Pb2BaRb2Te4 in C2/m / PBEsol / average of the 14 shortest interatomic distances from the Rb site: 4.115 Å